Computed values

At the r²SCAN+rVV10//rev-vdW-DF2 level, the reaction Ru(C2H5)Cp(CO)2* → Ru(CH3CH)Cp(CO)2* + H* on Ru(10-15) (remark: the same calculation in rev-vdW-DF2 missed its lab check) shows an E_TS − E_IS, with the adsorbed reactant as initial state of 0.71 eV and a transition-state energy referenced to the vapor-phase reactant of -3.30 eV. According to a mean-field microkinetic model on optB88-vdW//rev-vdW-DF2 (worse than guessing on published processes), thermal-mode ALD Mo on Mo(321) (precursor: MoCl4, co-reactant: NH3) (doses: 10 Pa for 2 s then 100 Pa for 10 s, with 5 s purges) (remark: this model missed its lab check; every site acts as a step edge in the model; saturation is unsure, as dense layers rebuild the surface; no growth of Mo; that may be false, as this functional puts deposition too far uphill) has a net growth per cycle of molybdenum at a deposition temperature of 300 °C of 0.00 atoms/nm² and a net growth per cycle of molybdenum at a deposition temperature of 400 °C of -0.013 atoms/nm². According to ωB97X-D3(BJ), gaseous ReO(OH)⁺ (quartet, cation of: hydroxooxorhenium) has a zero-point vibrational energy (ZPVE) of 0.446 eV. According to TASK on r²SCAN geometries, Te-doped Si3Ge (P-4m2, 1.5×10²¹ cm⁻³, 12.5% of Ge sites substituted) (chemically ordered alloy, periodic neutral impurities, r2SCAN lattice of the undoped host, spin-orbit coupling neglected) (remark: not checked against measurements; the Fermi level is uncertain; the sampled k-points may miss some valleys) has a Fermi energy E_F above the conduction-band minimum (CBM) of 1.003 eV.